Computed values

HfTaTiO6 (space group No. 44) / PBE / enthalpy of formation: -2.86 eV atom⁻¹
AgZr2 (space group No. 139) / PET-OMAD-S (machine-learned potential) / enthalpy of formation: -0.12 eV atom⁻¹
ZrVHg (space group No. 107) / PET-OMat-S (machine-learned potential) / enthalpy of formation: 0.17 eV atom⁻¹
TaTiC (space group No. 164) / r²SCAN / enthalpy of formation: -0.69 eV atom⁻¹
Zn5S3Te2 (space group No. 160) / PBEsol+D3(BJ) (remark: doubtful: it includes the strain energy of another functional's geometry) / enthalpy of formation: -0.54 eV atom⁻¹
Mg3SeTe2 (space group Imm2) / SevenNet-0 (machine-learned potential) / enthalpy of formation: -1.01 eV atom⁻¹
6H-zinc sulfide, P63mc before relaxation / PET-MAD-S 1.6 (machine-learned potential) / enthalpy of formation: -1.02 eV atom⁻¹; vs experiment: ZnS (zinc blende, F-43m): formation enthalpy -49.2 kcal/mol (298 K)
Sc4Te3Se3, nanosheet / MACE-MPA-0 (machine-learned potential) / enthalpy of formation: -1.42 eV atom⁻¹
NaLiTa2O4 (space group P-3m1) / PBE / enthalpy of formation: -2.30 eV atom⁻¹
VSi (space group No. 62) / PBE+D2 (remark: doubtful: it includes the strain energy of another functional's geometry) / enthalpy of formation: -0.46 eV atom⁻¹
LaLuF6 (space group P2/m) / PBE / enthalpy of formation: -4.08 eV atom⁻¹
YV4Si2 (space group No. 136) / PBE / enthalpy of formation: -0.40 eV atom⁻¹